DFT results

Crystal  Symmetry  Case  Functional  Remark  log10 of the diffusion coefficient in m²/s at 100 °C  log10 of the diffusion coefficient in m²/s at 400 °C  log10 of the diffusion coefficient in m²/s at 800 °C  Apparent activation energy of the diffusion coefficient at 400 °C [eV]  Common logarithm of the diffusion frequency factor D₀ in m²/s at 400 °C
vanadium disilicide  P6_222, hexagonal  He interstitial migration, slowest diffusion direction, parallel to the (001) plane  RPBE + harmonic transition-state theory on rescaled r2SCAN geometries and vibrations  not checked against measurements; rough, as the barrier is comparable to kT; most of the impurity would be trapped at vacancies, so a measured diffusivity would be lower; reaching this path from the most stable site may cost more  -10.8  -9.1  -8.4  0.27  -7.1
titanium disilicide  Cmcm, orthorhombic  I interstitial migration, ground state I_Si with the Si atom pushed out, slow axis [010]  r2SCAN+rVV10 + harmonic transition-state theory on rescaled r2SCAN geometries and vibrations  not checked against measurements; the lowest interstitial has a host atom off its site, which may take a high barrier to reach; the small cell strains the interstitial, raising its energy; the small cell strains the saddle, raising its energy; a lower path may have been missed; most of the impurity would be trapped at vacancies, so a measured diffusivity would be lower; reaching this path from the most stable site may cost more  -52.1  -31.7  -22.3  3.39  -6.3
HfN  Fm-3m  I migration by the interstitial mechanism, at rest I takes a site of N and pushes that atom out  RPBE + harmonic transition-state theory on rescaled r2SCAN geometries and vibrations  not checked against measurements; the lowest interstitial has a host atom off its site, which may take a high barrier to reach; the small cell strains the interstitial, raising its energy; the small cell strains the saddle, raising its energy; a lower path may have been missed; most of the impurity would be trapped at vacancies, so a measured diffusivity would be lower; reaching this path from the most stable site may cost more  -50.8  -31.2  -22.1  3.25  -6.8
Al3Ni2  P-3m1, trigonal  B interstitial migration, B on the Ni site with that atom kicked out in the ground state, along the fastest diffusion direction, in the (001) plane  PBEsol + harmonic transition-state theory on rescaled r2SCAN geometries and vibrations  not checked against measurements; the lowest interstitial has a host atom off its site, which may take a high barrier to reach; in the undisturbed crystal it would dissolve less, bind to vacancies more strongly and perhaps move faster; reaching this path from the most stable site may cost more  -17.5  -12.9  -10.7  0.77  -7.1
iridium monosilicide  Pnma, orthorhombic  Ar interstitial migration, argon substitutes for and ejects a lattice silicon atom during migration, along [010], where diffusion is fastest  r2SCAN+rVV10 + harmonic transition-state theory on rescaled r2SCAN geometries and vibrations  not checked against measurements; the small cell strains the interstitial, raising its energy; the small cell strains the saddle, raising its energy; one saddle of the network is mostly a move of host atoms, with an assumed prefactor; a lower path may have been missed; most of the impurity would be trapped at vacancies, so a measured diffusivity would be lower  -38.4  -24.5  -18.1  2.31  -7.2
zirconium  P6_3/mmc, hexagonal  C interstitial migration, [001] direction, where diffusivity is lowest  PBEsol + harmonic transition-state theory on rescaled r2SCAN geometries and vibrations  the same calculation in r2SCAN missed its lab check on diffusivities  -35.9  -22.5  -16.2  2.23  -5.8
tantalum diboride  P6/mmm, hexagonal  Cl interstitial migration, fast-diffusion direction, almost isotropic  PBEsol + harmonic transition-state theory on rescaled r2SCAN geometries and vibrations  not checked against measurements; the real crystal is probably full of vacancies, unlike this ideal one; the small cell strains the interstitial, raising its energy; the small cell strains the saddle, raising its energy; most of the impurity would be trapped at vacancies, so a measured diffusivity would be lower  -18.5  -13.3  -10.9  0.86  -6.9
trimolybdenum silicide  Pm-3n, cubic  He interstitial migration  r2SCAN + harmonic transition-state theory  not checked against measurements; most of the impurity would be trapped at vacancies, so a measured diffusivity would be lower  -10.1  -8.5  -7.8  0.25  -6.6